Simulation summary

crystal; space group; method; density of states N(E) averaged over approximately E_F ± 0.4 eV [states/eV per atom]; DOS spin polarization near E_F [%]; largest atomic spin magnetic moment [μB]
NaFe2BiO6; R3; AM05; 0.388; -16.84; 3.019